Computed values

[PBE0-D3(BJ)//ωB97X-D3(BJ)] gas-phase ion-pair formation e⁻ + SnF4(SMe2) → SnF3(SMe2)⁺ + F⁻ + e⁻ (remark: not checked against measurements): thermochemical threshold at 0 K = 8.69 eV
[ωB97M-V//ωB97X-D3(BJ)] reaction NbF₅(OH₂)(g) + e⁻ → NbF₅⁺(g) + H₂O(g) + 2e⁻ (remark: not checked against measurements): thermochemical threshold at 0 K = 14.03 eV
[B2GP-PLYP-D3(BJ)//ωB97X-D3(BJ)] gas-phase ion-pair formation e⁻ + GeCl(OEt) → Ge(OEt)⁺ + Cl⁻ + e⁻ (remark: not checked against measurements): thermochemical threshold at 0 K = 7.07 eV
[ωB97M-V//ωB97X-D3(BJ)] gas-phase dissociative ionization e⁻ + WO2(OiPr)2 → WO2(OiPr) + OiPr⁺ (rearranged) + 2 e⁻ (remark: not checked against measurements): thermochemical threshold at 0 K = 10.28 eV
[B2GP-PLYP-D3(BJ)//ωB97X-D3(BJ)] gas-phase ion-pair formation e⁻ + CuCl(vtms) → Cu(vtms)⁺ (rearranged) + Cl⁻ + e⁻, vtms: vinyltrimethylsilane (remark: not checked against measurements): thermochemical threshold at 0 K = 7.08 eV
[ωB97M-V//ωB97X-D3(BJ)] gas-phase dissociative ionization e⁻ + PH2Me → PH2⁺ + CH3 + 2 e⁻ (remark: not checked against measurements): thermochemical threshold at 0 K = 12.74 eV
[CCSD(T)//ωB97X-D3(BJ)] gas-phase dissociative electron attachment e⁻ + GeMe2I → GeMeI + CH3⁻ (remark: not checked against measurements): thermochemical threshold at 0 K = 1.69 eV
[r2SCAN-D4//ωB97X-D3(BJ)] the gas-phase dissociative ionization e⁻ + PHCl2 → PHCl + Cl⁺ + 2 e⁻ (remark: not checked against measurements): thermochemical threshold at 0 K = 16.31 eV
[r2SCAN-D4//ωB97X-D3(BJ)] fragmentation of gaseous Hf(NCO)₄ into Hf(NCO)₃ and NCO⁻ upon electron capture (remark: not checked against measurements): thermochemical threshold at 0 K = 2.10 eV
[PBE0-D3(BJ)//ωB97X-D3(BJ)] gas-phase dissociative electron attachment e⁻ + CoCp(C2H4) → Co(C2H4)⁻ + Cp (remark: not checked against measurements; a ground state's spin is unsure): thermochemical threshold at 0 K = 3.49 eV
[CCSD(T)//ωB97X-D3(BJ)] appearance of F⁺ from gaseous SbF₂Cl under electron impact (co-products: SbFCl + 2 e⁻) (remark: not checked against measurements): thermochemical threshold at 0 K = 22.20 eV
[PBE0-D3(BJ)//ωB97X-D3(BJ)] gas-phase dissociative electron attachment e⁻ + Ti(OiPr)4 → Ti(OiPr)3⁻ + OiPr (remark: not checked against measurements): thermochemical threshold at 0 K = 4.04 eV
[B2GP-PLYP-D3(BJ)//ωB97X-D3(BJ)] the gas-phase ion-pair formation e⁻ + InH3(PMe3) → InH3⁻ + PMe3⁺ + e⁻ (remark: not checked against measurements): thermochemical threshold at 0 K = 8.15 eV
[CCSD(T)//ωB97X-D3(BJ)] appearance of O⁺ from gaseous TaOBr under electron impact (co-products: TaBr + 2 e⁻) (remark: not checked against measurements; a ground state's spin is unsure): thermochemical threshold at 0 K = 21.44 eV
[PBE0-D3(BJ)//ωB97X-D3(BJ)] gas-phase dissociative electron attachment e⁻ + MoCpCl → MoCl⁻ + Cp (remark: not checked against measurements; a ground state's spin is unsure): thermochemical threshold at 0 K = 2.60 eV
[B2GP-PLYP-D3(BJ)//ωB97X-D3(BJ)] gas-phase ion-pair formation e⁻ + C6H5F → C6H4F⁺ (SMILES Fc1[c]cccc1) + H⁻ + e⁻, parent molecule: fluorobenzene (remark: not checked against measurements): thermochemical threshold at 0 K = 13.33 eV
[r2SCAN-D4//ωB97X-D3(BJ)] gas-phase dissociative electron attachment e⁻ + Zn(acac)2 → Zn(acac) + acac⁻, acac: acetylacetonato (remark: not checked against measurements): thermochemical threshold at 0 K = 1.49 eV
[r2SCAN-D4//ωB97X-D3(BJ)] O⁻ formation from gaseous SeO₂Cl by electron-induced ion-pair dissociation, leaving SeOCl⁺ (remark: not checked against measurements): thermochemical threshold at 0 K = 10.73 eV
[B2GP-PLYP-D3(BJ)//ωB97X-D3(BJ)] the gas-phase dissociative ionization e⁻ + AlMe2(CH2Ph) → AlMe(CH2Ph) + CH3⁺ + 2 e⁻ (remark: not checked against measurements): thermochemical threshold at 0 K = 13.23 eV
[PBE0-D3(BJ)//ωB97X-D3(BJ)] reaction BH₂(CO)(g) + e⁻ → BH₂⁺(g) + CO(g) + 2e⁻ (remark: not checked against measurements): thermochemical threshold at 0 K = 11.00 eV
[B2GP-PLYP-D3(BJ)//ωB97X-D3(BJ)] Fe(CO)₃⁻ + CO⁺ ion-pair channel of gas-phase Fe(CO)₄ under electron impact (remark: not checked against measurements; a ground state's spin is unsure; spin-contaminated): thermochemical threshold at 0 K = 14.20 eV
[B2GP-PLYP-D3(BJ)//ωB97X-D3(BJ)] gas-phase dissociative ionization e⁻ + CF2=CFCH=CH2 → CF2CFCHCH⁺ (rearranged) + H + 2 e⁻, parent molecule: 1,1,2-trifluoro-1,3-butadiene (remark: this method's mean absolute error is over its lab check's limit): thermochemical threshold at 0 K = 11.91 eV
[ωB97M-V//ωB97X-D3(BJ)] H⁻ formation from gaseous SiHBr by electron-induced ion-pair dissociation, leaving SiBr⁺ (remark: not checked against measurements): thermochemical threshold at 0 K = 9.46 eV
[CCSD(T)//ωB97X-D3(BJ)] the gas-phase ion-pair formation e⁻ + NiBr → Ni⁺ + Br⁻ + e⁻ (remark: not checked against measurements): thermochemical threshold at 0 K = 7.71 eV